r2SCAN predicts that Ca₅TaN₅ (space group No. 57) (at 300 K) has a cubic force at classical thermal amplitudes (% of harmonic) of 14, a percentage of the inverse lifetime of heat-carrying phonons due to four-phonon collisions of 5 and a wave-like tunneling share of κL in percent of 14.
HSE06 predicts that holes in neodymium dioxymonocyanamide (space group No. 164) has a maximum power factor divided by relaxation time at 300 K of 20 ×10¹⁰ W/(m K² s), a maximum power factor divided by relaxation time at 600 K of 43 ×10¹⁰ W/(m K² s) and a maximum power factor divided by relaxation time at 900 K of 55 ×10¹⁰ W/(m K² s).
r2SCAN+U with spin–orbit coupling gives electrons in Ca₃CoScO₆ (space group No. 167) (remark: The electrons are so heavy that they may hop rather than move in bands, which the calculation assumes) a thermoelectric power at 600 K and a carrier density of 1e+18 cm⁻³ of -880 μV/K, a thermoelectric power at 600 K and a carrier density of 1e+19 cm⁻³ of -681 μV/K, a thermoelectric power at 600 K and a carrier density of 1e+20 cm⁻³ of -482 μV/K and a thermoelectric power at 600 K and a carrier density of 1e+21 cm⁻³ of -283 μV/K.
r2SCAN gives brenkite (Ca₂(CO₃)F₂) a wavenumber shift per unit pressure of the highest-lying mode of 6.4 cm-1/GPa, a Gruneisen parameter of the highest phonon mode of 0.31 and a K of 75 GPa.
r2SCAN with spin–orbit coupling predicts that electrons in beta-tin monoselenide (remark: The undoped crystal's own electrons and holes change the coefficient by 10 μV/K or more up to 10¹⁹ per cm³ at 600 K and up to 10¹⁹ at 900 K, and the second set's often at heavier doping and lower temperature too. Those values, of which some even have their sign reversed, hang on the gap, and on giving electrons and holes the same relaxation time. r2SCAN usually makes a gap too narrow. HSE06 gives these bands a gap of 0.45 eV) has a thermoelectric power at 300 K and a carrier density of 1e+18 cm⁻³ of -386 μV/K, a thermoelectric power at 300 K and a carrier density of 1e+19 cm⁻³ of -196 μV/K and a thermoelectric power at 300 K and a carrier density of 1e+20 cm⁻³ of -56 μV/K.
HSE06 with spin–orbit coupling predicts that Al₂BiAs (space group No. 122) has an intrinsic thermopower at 600 K with a scattering rate proportional to the density of states of -865 μV/K and an intrinsic thermopower at 900 K with a scattering rate proportional to the density of states of -547 μV/K.
r2SCAN predicts that Ag₄RhF₇ (space group No. 216) (remark: has imaginary modes; without LO-TO splitting) has a highest Γ-point phonon frequency of 539 1/cm.
r2SCAN predicts that AlGeO₃ (space group No. 162) has a nearest-neighbour Ge–O distance of 1.78 Å and a nearest-neighbour Al–O distance of 1.89 Å.